Simulation summary

[r2SCAN meta-GGA] trigonal barium niobium chromium oxide (Ba3NbCr2O9) (space group P-3m1, trigonal), neutral antisite niobium on the chromium sublattice, 30-atom cell, from the pure elements: defect formation energy = -4.27 eV
[r2SCAN meta-GGA] hexagonal strontium copper germanide (SrCu3Ge2) (space group P63/mmc, hexagonal), neutral copper vacancy (7-fold site), 36-atom cell, from the pure elements: defect formation energy = 0.69 eV
[TM] orthorhombic VW4Ge2Si8 (space group Fmm2, orthorhombic), neutral tungsten vacancy (next to 1 Ge and 9 Si), 45-atom cell, from the pure elements (remark: doubtful: it includes the strain energy of another functional's geometry): defect formation energy = 3.73 eV
[HSE06 hybrid DFT] monoclinic V6C5 (space group C2/m), neutral C vacancy (site 1 of 3), 33-atom cell, C-rich (remark: doubtful: it includes the strain energy of another functional's geometry): defect formation energy = 1.62 eV
[PET-OMat-S+D3(BJ) (machine-learned potential)] Hf2SSe3, neutral selenium vacancy (site 2 of 3) in a sheet, 36-atom cell, from the pure elements: defect formation energy = 2.98 eV
[PET-OMAD-S (machine-learned potential)] monoclinic magnesium mercury zinc sulfide (MgHg3Zn2S6) (space group Cm, monoclinic), neutral antisite mercury on the zinc sublattice (site 2 of 2), 36-atom cell, from the pure elements: defect formation energy = 1.23 eV
[r2SCAN meta-GGA] rhombohedral magnesium scandium molybdenum oxide (MgSc2MoO6) (space group R3, rhombohedral), neutral antisite scandium on the molybdenum sublattice, 40-atom cell, from the pure elements: defect formation energy = -5.54 eV
[HSE06 hybrid DFT] orthorhombic MgZn3SeTe3 (space group Pmm2, orthorhombic), neutral antisite zinc on the magnesium sublattice, 32-atom cell, from the pure elements: defect formation energy = 0.99 eV
[HSE06 hybrid DFT] tin platinum sulfide (SnPt3S8), neutral antisite tin on the platinum sublattice (site 1 of 2) in a sheet, 36-atom cell, from the pure elements: defect formation energy = -0.10 eV
[PET-OMat-S (machine-learned potential)] tetragonal intermetallic Ir2CoAl3 (space group P4/mmm, tetragonal), neutral antisite cobalt on the iridium sublattice, 24-atom cell, from the pure elements: defect formation energy = 0.80 eV
[r2SCAN meta-GGA] hexagonal hafnium aluminum carbide (Hf4AlC3) (space group P63/mmc, hexagonal), neutral carbon vacancy (site 1 of 2), 48-atom cell, from the pure elements: defect formation energy = 2.28 eV
[r2SCAN+rVV10] Ta7Cr (space group R-3m), neutral Ta vacancy (site 1 of 3), 32-atom cell, Cr-rich: defect formation energy = 3.69 eV